According to r2SCAN-D4//ωB97X-D3(BJ), the gas-phase dissociative electron attachment e⁻ + i-C3F7CN → CF3CF(CF2)CN + F⁻ (parent molecule: heptafluoroisobutyronitrile) (remark: not checked against measurements) has a 0 K thermochemical limit for the reaction of 1.85 eV.